1. LaIrCuZn (space group R3m): r2SCAN elastic Debye temperature 222.0 K
2. CdAlAsS (space group R3m): r2SCAN elastic Debye temperature 305.4 K
3. In4P3Sb (space group I-42m): PBEsol elastic Debye temperature 260.6 K
4. Ca2SbI (space group R-3m): PBEsol elastic Debye temperature 205.0 K
5. Mg3ScGaO6 (space group R3m): PBEsol elastic Debye temperature 585.6 K
6. BaB2ZrS3O3 (space group P1): HSE06 elastic Debye temperature 348.4 K
7. WMoRu4Ag2 (space group Amm2): PBEsol elastic Debye temperature 347.2 K
8. PbB2ZrS6 (space group R-3): PBEsol elastic Debye temperature 276.4 K
9. Ba2CaNbO6 (space group C2/m): PBEsol elastic Debye temperature 363.4 K
10. HfZrTi2Nb2N6 (space group Amm2): SevenNet-l3i5 (machine-learned potential) elastic Debye temperature 554.3 K
11. YScCu2 (space group P4/mmm): PBEsol elastic Debye temperature 312.8 K
12. KSc2FeO6 (space group R-3): PBEsol elastic Debye temperature 539.2 K
13. Cd5S3Te2 (space group C2): PET-OMAD-S (machine-learned potential) elastic Debye temperature 185.3 K
14. In4C2SSe (space group I-4): r2SCAN elastic Debye temperature 309.4 K
15. SrZnSn (space group P63/mmc): PBEsol elastic Debye temperature 260.3 K
16. TaZnGaAl (space group I-4m2): HISS elastic Debye temperature 430.2 K
17. Sn2PbSi (space group C2): HSE06 elastic Debye temperature 224.1 K
18. BeCdZn2S4 (space group R3m): PBEsol elastic Debye temperature 339.1 K
19. Ga3PAsSb (space group Cm): PET-OMAD-S (machine-learned potential) elastic Debye temperature 311.6 K
20. CuGaSTe (space group I212121): r2SCAN elastic Debye temperature 284.5 K
21. ScAgS2 (space group P3m1): PBEsol elastic Debye temperature 271.4 K
22. SrZnC2N4 (space group Cmcm): PBEsol elastic Debye temperature 326.9 K
23. ScGa2AlN4 (space group Cmmm): PBEsol elastic Debye temperature 793.2 K
24. RuPdSi2 (space group Pmc21): PBEsol elastic Debye temperature 508.1 K
25. WVN (space group P3m1): HSE06 elastic Debye temperature 499.7 K
26. MoAs2 (space group C2/m): PBEsol elastic Debye temperature 442.2 K
27. ZrTi3Se8 (space group Cm): PBEsol elastic Debye temperature 276.5 K
28. GeSi3C3Sn (space group Amm2): PET-OMat-S (machine-learned potential) elastic Debye temperature 599.3 K
29. PtCuS2 (space group Pmna): PBEsol elastic Debye temperature 217.6 K
30. WNb2Al (space group P4/mmm): HSE06 elastic Debye temperature 385.7 K
31. V2In (space group I4/mmm): HISS elastic Debye temperature 481.1 K
32. NbMo2Si6 (space group C222): PBEsol elastic Debye temperature 702.1 K